{"formula": "decomposition of surface-bound CO2 to surface-bound CO and oxygen adatom on Ir(100)", "xc": "r2SCAN+rVV10//rev-vdW-DF2", "remark": "not checked against measurements", "reaction energy with each species adsorbed separately [eV]": -0.84}
{"formula": "CHC(O)CHC(O)O* + O* → CC(O)CHC(O)O* + OH* step on the (100) surface of Rh", "xc": "rev-vdW-DF2", "remark": "not checked against measurements", "reaction energy with each species adsorbed separately [eV]": -0.06}